Simulation summary

Crystal; System; Method; Remark; C-H bond length (min) [Å]; Longest C–H bond [Å]; d(C–N) [Å]; Vertical distance above the highest heavy atom of the adsorbate-free surface [Å]
α-cristobalite SiO2(101) with 4.9 single silanols per nm²; "C atom (in C4H12NO3Si; bonded to 3 H and N; one of 2 alike) of the adsorbed product of the step O-SiMe2(NMe2)* + O3 → O-SiMe(NMe2)(CH2-OOOH)* (earlier: SiMe2(NMe2)2 binds at O-H and loses NMe2 as HNMe2), coverage 0.61 per nm²"; r2SCAN+rVV10; the product may have lower forms; 1.09; 1.10; 1.47; 1.6